Calculated properties

| formula | symmetry | system | method | remark | enthalpy of formation [eV/atom] | experiment |
|---|---|---|---|---|---|---|
| beta-Sn3N4 | P63/m | - | LDA | doubtful: it includes the strain energy of another functional's geometry | 0.05 | - |
| AuSbSe2 | R3m | - | PBEsol | - | -0.07 | - |
| MgAl2O4 | R3m | - | SCAN | doubtful: it includes the strain energy of another functional's geometry | -3.32 | MgAl2O4 (spinel, Fd-3m): formation enthalpy -2303.6 kJ/mol, or -3.4107 eV/atom (298 K) |
| ordered In0.25Ga0.5Al0.25Sb | P1 | P1 ordered phase, 67% dissimilar pairs | rSCAN | doubtful: it includes the strain energy of another functional's geometry | -0.23 | - |
| Co3PtSi4 | R3 | - | PBEsol | doubtful: it includes the strain energy of another functional's geometry | -0.59 | - |
| ordered W0.5Mo0.5Al5 | P312 | - | PBEsol | - | -0.20 | - |
| In8Cu2AuAg | P422 | - | PBEsol | - | -0.07 | - |
| Pb6HgZnS8 | P2/m | - | optB88-vdW | - | -0.67 | - |
| B4N3As | P3m1 | - | PBEsol | - | -0.43 | - |
| Zn3SSe2 | Imm2 | - | PBEsol | - | -0.71 | - |
| titanium orthosilicate | Pmn21 | - | r2SCAN | - | -3.08 | - |
| ordered Cd0.5Hg0.5S0.75Se0.25 | R3m | - | r²SCAN+rVV10 | - | -0.52 | - |